First-principles data

* AgRu₄MoNb₂ in P4/mmm, -3% equibiaxial strain in (001): rMS-RPBEl electronic DOS in a window of about ±0.2 eV centered on the Fermi energy 0.806 states/eV per atom, average in-plane stress (σxx + σyy)/2 (tensile > 0) -2.646 GPa
* SrCr2O5 in P21/m: GGA-PBEsol average first-shell bond length around the Cr site 1.669 Å
* CuThPO in P4/nmm: LAK (remark: doubtful: it includes the strain energy of another functional's geometry) formation energy -2.2 eV per atom
* PtZrSe₃Te in Cm, under an applied pressure of 0.5 GPa: rev-vdW-DF2 mean atomic volume 25 A^3/atom